Simulation summary

SrAl2Si2 (P-3m1) was studied in DFT (PBEsol), where its volume equals 22.1 Å³/atom. TaWSi4 (Cmmm) was studied in DFT (r2SCAN), where its volume equals 13.9 Å³/atom.